First-principles data

baddeleyite-type hafnium oxide, niobium–indium defect pair (Nb_Hf–In_Hf), charge -1, spin 1/2, about C1 symmetry, nucleus: Hf with 7 O at 2.03 to 2.25 Å, 3.42 Å from the atom with the most spin by DD-PBE0 on HSE06 geometries (remark: hardly checked against measurements for such a metal; the isotropic part lacks core polarization) → isotropic hyperfine coupling constant of ¹⁷⁷Hf 23.9 MHz, ¹⁷⁷Hf anisotropic hyperfine parameter b (A∥ = a + 2b) 0.68 MHz